Simulation summary

ωB97M-V//PBE0-D3(BJ) run on gaseous WBr finished: energy of the broken-symmetry quartet relative to the sextet = 61.4 kJ/mol